Calculated properties

Q: What does PBEsol give for Au₂Cu (space group Fmmm) (I4mm order) (remark: doubtful: two programs disagree under PBEsol)?
A: The reflectance R at λ = 589 nm is 63.45 %, the 589 nm refractive index is 1.389 and the 193 nm refractive index is 1.475.

Task: estimate the PBEsol result for La₃B₂C₂O₂ (space group C2/m).
Answer: V/N 14.4 Å³ per atom

Task: estimate the r2SCAN+D3(BJ) result for Ta₂AlSe₂ (space group R3̄m).
Answer: V/N 19.6 Å³ per atom

Task: estimate the PBEsol result for Mn₄HgO₅ (space group I4/m) (spins ferromagnetic).
Answer: V/N 11.7 Å³ per atom

Task: estimate the HSE06+D3(BJ) result for C₃F₃BrN₂S₃ (space group P2₁/m).
Answer: V/N 18.6 Å³ per atom

Q: What does HSE06 give for RbAu₂PSe₄ (space group I222) (+2.25% biaxial strain in the (001) plane, other dimensions held)?
A: The conduction-band effective mass is 0.37 m0.

Task: estimate the DD-RSH-CAM result for C₉H₉NO₂ (space group P1̄) (-1.2% biaxial strain in the (001) plane).
Answer: calculated band gap Eg 5.62 eV

Q: What does PBEsol give for Al4Se4TeS (space group Pmm2) (-1.5% biaxial strain in the (100) plane)?
A: The V/N is 26.7 Å³ per atom.

Q: What does SCAN give for AgAlGeO4 (space group I-4) (+2.4% biaxial strain in the (001) plane, other dimensions held)?
A: The calculated direct band gap is 1.332 eV.

Task: estimate the DD-r2SCANH result for 4H-SnS₂ (-2% uniaxial strain along [11-20]).
Answer: strong optical absorption onset E_onset at 10 μm⁻¹ 3.584 eV, reflectance R at λ = 589 nm 20.91 %, 589 nm refractive index 2.686, imaginary part of the refractive index at 589 nm 0.000, 193 nm refractive index 3.240 and imaginary part of the refractive index at 193 nm 1.626
When unstrained SnS2 (P-3m1) is measured, the refractive index is 2.16 (at 589 nm, least principal value).

Task: estimate the PBEsol result for PbSnSeTe (space group P4mm) (-3% uniaxial strain along [001]).
Answer: mean lateral strain ε_lat 0.131 %

Task: estimate the r²SCAN result for Cu₂NiO₂ (space group C2/c) (spins up-up-down-down).
Answer: largest local spin magnetic moment μ_spin 1.520 μB and energy relative to the FM-initialized state 7.227 meV per Ni atom